1. Ga2O3 with an amorphous structure, O atom (bonded to 3 Ga; 3.13 Å from the defect) at an O vacancy holding one H (charge -1; as H on metal; the missing O was bonded to 3 Ga; nearest metals Ga at 1.4 Å, Ga at 1.5 Å, Ga at 2.6 Å, Ga at 2.8 Å and Ga at 3.4 Å): r²SCAN (remark: not checked against measurements; a learned potential made the glass; the structure isn't a minimum in HSE06; metals trap two of the electrons; without the cell's charged background, about 0.2 eV higher per unit of positive charge; with the core hole its sign may differ) initial-state O 1s binding-energy shift (relative to its element's mean in the defect-free film) 0.70 eV, initial-state O 1s binding-energy shift (relative to the same atom without the defect) 0.33 eV
2. amorphous In-Ga mixed oxide with a molar In-to-Ga ratio of 1:1, O atom (bonded to 2 In and 1 Ga; 3.77 Å from the defect) at interstitial H (charge +1; as a hydroxyl; nearest metals Ga at 2.4 Å, Ga at 2.7 Å, In at 2.8 Å, In at 2.8 Å and In at 2.8 Å): r²SCAN (remark: not checked against measurements; a learned potential made the glass; without the cell's charged background, about 0.2 eV higher per unit of positive charge; with the core hole its sign may differ) initial-state O 1s binding-energy shift (relative to its element's mean in the defect-free film) 0.17 eV, initial-state O 1s binding-energy shift (relative to the same atom without the defect) 0.21 eV
3. amorphous In-Zn mixed oxide with a molar In-to-Zn ratio of 2:1, O atom (bonded to 2 In and 1 Zn; to 3 In and 1 Zn without the defect; 1.60 Å from the defect) at an O vacancy (charge +2; the missing O was bonded to 3 In and 1 Zn; nearest metals In at 2.3 Å, In at 2.5 Å, In at 2.6 Å, In at 2.8 Å and Zn at 2.9 Å): r²SCAN (remark: not checked against measurements; a learned potential made the glass; includes a lasting rearrangement of the glass; without the cell's charged background, about 0.2 eV higher per unit of positive charge; with the core hole its sign may differ) initial-state O 1s binding-energy shift (relative to its element's mean in the defect-free film) 0.09 eV, initial-state O 1s binding-energy shift (relative to the same atom without the defect) 0.11 eV
4. amorphous In-Ga-Zn-O (In:Ga:Zn = 2:3:1), O atom (bonded to 2 In and 1 Ga; 2.79 Å from the defect) at an O vacancy holding one H (charge -1; as H on metal; the missing O was bonded to 1 In, 1 Ga and 2 Zn; nearest metals Zn at 1.8 Å, Zn at 1.9 Å, Ga at 2.1 Å, In at 2.4 Å and In at 3.4 Å): r²SCAN (remark: not checked against measurements; a learned potential made the glass; metals trap two of the electrons, and in HSE06 such forms are almost never as stable as charge +1; without the cell's charged background, about 0.2 eV higher per unit of positive charge; with the core hole its sign may differ) initial-state O 1s binding-energy shift (relative to its element's mean in the defect-free film) -0.51 eV, initial-state O 1s binding-energy shift (relative to the same atom without the defect) -0.13 eV